DFT results

When the point defect Cu_Mg in rock-salt MgO (uncharged, spin moment 1 μB per defect, 1e20 defects per cm³) is calculated with r²SCAN + T-matrix and Boltzmann transport (remark: this method missed its lab check; leaves out scattering by the defect's spin or reorientation), the LTC at 300 K with the defect modelled solely by its mass difference ΔM is 46.0 W m⁻¹ K⁻¹ and the lattice thermal conductivity κL at 300 K including only the force-constant perturbation of the defect is 48.8 W m⁻¹ K⁻¹.